crystal & space group & theory & real part ε1 of the complex permittivity for 633 nm light & imaginary part of the dielectric constant at a wavelength of 633 nm \\
\hline
Sn₂Ni₂NbMg & R3m, no. 160 & r2SCAN & 11 & 18 \\
ZnHf₃O & Cmcm, no. 63 & r2SCAN & 2.7 & 17 \\
Au₃PdBa₂Sb₄ & P-4m2, no. 115 & r2SCAN+rVV10 & 3.3 & 12 \\
NbMnS₄ & C2/m, no. 12 & r2SCAN+rVV10 & 7.7 & 13 \\
ZnRh₄Nb₃ & Pmma, no. 51 & r2SCAN & -0.35 & 32 \\
Ru₃Ta & R-3m, no. 166 & r2SCAN & -2.4 & 32 \\
InY₂CaN & P4/mmm, no. 123 & r2SCAN & 11 & 13 \\
SnAg₂K₃Cl₉ & P-3m1, no. 164 & r2SCAN+rVV10 & 3.4 & 1.4 \\
GaZn₂NiBa & P4/mmm, no. 123 & r2SCAN & 12 & 26 \\
Pt₃Pd₄Nb₄ & C2/m, no. 12 & r2SCAN & -0.92 & 22 \\
Y2Au2Si3 & Cmcm & r2SCAN & 6.2 & 23 \\
SnSc₂LiO & P4/mmm, no. 123 & r2SCAN & 7.1 & 12 \\
RhLaSi₂ & R-3m, no. 166 & r2SCAN & 1.8 & 11 \\
Zn₂V₃N & P4₁32, no. 213 & r2SCAN & -0.77 & 22 \\
Pt₃Rh₂Ta₃ & Immm, no. 71 & r2SCAN & 7.0 & 32 \\
Au₆Pd₅ & Cmmm, no. 65 & r2SCAN & -6.8 & 16 \\
BiInSr₂As & P2₁/m, no. 11 & r2SCAN+rVV10 & 3.0 & 7.6 \\
Sn₇Ru₂Ba₃ & Cmmm, no. 65 & r2SCAN & -1.7 & 12 \\
AlGa₆Mg₁₂ & R-3, no. 148 & r2SCAN & -37 & 23 \\
In₅NiSc₃ & P-62m, no. 189 & r2SCAN & 0.55 & 19 \\
SnZrMg₁₄ & P-6m2, no. 187 & r2SCAN & -22 & 22 \\
RhGa5 & Cmcm & r2SCAN & -1.2 & 26 \\
Sr5In4Al & P4/mmm & r2SCAN & -8.0 & 10 \\
Sn₂AgCa & P4/mmm, no. 123 & r2SCAN & -15 & 16 \\
Cu₂SrSbAs & P4/nmm, no. 129 & r2SCAN & 3.2 & 4.1 \\
Al₂PtIrLa & P4/nmm, no. 129 & r2SCAN & -2.2 & 20 \\
AlGaCu₄Ti₂ & P4/mmm, no. 123 & r2SCAN & 1.5 & 12 \\
Ta₃BaSe₆ & P6₃/mcm, no. 193 & r2SCAN+rVV10 & 11 & 4.0 \\
Sn₃GaAu₄La₂ & P-4m2, no. 115 & r2SCAN & 0.34 & 22 \\
NbTaCuTe₄ & Pm, no. 6 & r2SCAN & 9.7 & 7.1 \\
In₁₂AgCa₄ & Im-3m, no. 229 & r2SCAN & -23 & 18 \\
Ir₅Ru₄ & I4/mmm, no. 139 & r2SCAN & -25 & 43 \\